HSE06-D3(BJ) on r2SCAN+rVV10 geometries predicts that a bilayer of α-In2Se3-type In2Te3 (fourfold side down) on α-In2Se3-type In2Te3 (fourfold side up) in AcBbA BcCaB stacking (sites lettered from the bottom, anions in capitals) (remark: not checked against measurements; a layer's own planes slip at some shifts, so it may keep its form only by symmetry) has an electrostatic potential step (vacuum above minus below) of -29.0 mV.